First-principles data

Crystal, System, Method, Remark, Change in work function on coating [eV]
clean silver (111) surface, "ordered monolayer of the carboxylic acid C12H24O3 (R-COOH → RCOO* + ½ H2, R = 11-hydroxyundecyl), 5.56 molecules/nm², 2 per cell", optB88-vdW on rev-vdW-DF2 geometries, this kind of calculation missed its lab check; such changes were mostly too negative; noisy by about 0.05 eV, 0.44